Calculated properties

When Co9Pd5 [P3m1] is calculated with r²SCAN, the net magnetic moment is 1.30 μB/atom.
We ran PBEsol on Ba2TiVO6 [P4/mmm] (+3% uniaxial strain along [001], other dimensions held) and found that its net magnetic moment is 0.08 μB/atom.
We ran r²SCAN on Co2IrNi [P4/mmm] (at 16 GPa) and found that its net magnetic moment is 1.32 μB/atom.
We ran PBE on Co2Cu3 [R-3m] and found that its net magnetic moment is 0.64 μB/atom.